Computed values

DD-r2SCAN run on monoclinic HfO2 (P21/c), C on O's site next to La on Hf's site, on the O site with 3 Hf neighbours at a mean 2.08 Å, net spin 1 μB at charge +2 and 2 μB at charge +1, in a metastable form at charge +1 (remark: it has rearranged away from the named sites; one charge is never the lowest (negative U)) finished: transition level ε(+/2+) measured from the VBM = 4.43 eV, transition level ε(+/2+) measured down from the CBM = 2.15 eV